DFT results

Within r2SCAN+rVV10, GaEt3 adsorbed on amorphous SiO2 with 4.1 Si-CH3 per nm² (coverage 0.69 per nm², intact) (remark: one small patch, and a learned potential made the glass) is found to have a net Bader charge on the adsorbate of -0.01 e and a vacuum level shift on adsorption of 0.34 eV.
Within DFT (r2SCAN), an O atom (bonded to 2 In, 1 Ga and 1 Zn; 3.47 Å from the defect) at interstitial H (charge -1; as a hydroxyl; nearest metals Zn at 2.2 Å, Zn at 2.3 Å, Ga at 2.4 Å, In at 2.7 Å and In at 3.0 Å) in amorphous InGaZnO4 (remark: such values missed their lab check; a learned potential made the glass; it may ionize in a larger cell; metals trap two of the electrons, and in HSE06 such forms are almost never as stable as charge +1; includes a lasting rearrangement of the glass) is found to have a quadrupole coupling C_Q of ¹⁷O of -3.59 MHz and a field-gradient asymmetry η of 0.69.
A gallium atom occupying a magnesium lattice site in MgO (in its lowest form at each charge) was studied in hybrid DFT (HSE06) (remark: not checked against measurements), where its transition level above the valence band top at a hydrostatic volume change of -1.5% (+1/-1) equals 5.813 eV, its transition level above the valence band top at a hydrostatic volume change of +1.5% (+1/-1) equals 5.575 eV, its transition level above the valence band top at -2% biaxial strain in the (001) plane (+1/-1) equals 5.867 eV, its transition level above the valence band top at +2% biaxial strain in the (001) plane (+1/-1) equals 5.458 eV, its transition level above the valence band top at -1% strain under uniaxial stress along [110] (+1/-1) equals 5.711 eV and its transition level above the valence band top at +1% strain under uniaxial stress along [110] (+1/-1) equals 5.595 eV.
a pair of neutral He and Cs atoms in vacuum (lowest electronic state found, classical scattering by the repulsive part of the potential, by centre-of-mass energy) was studied in scalar-relativistic LDA (remark: not checked against measurements), where its momentum-transfer cross section (at 100 eV) equals 2.04 Å², its momentum-transfer cross section (at 300 eV) equals 1.00 Å², its momentum-transfer cross section (at 1000 eV) equals 0.391 Å² and its momentum-transfer cross section (at 3000 eV) equals 0.145 Å².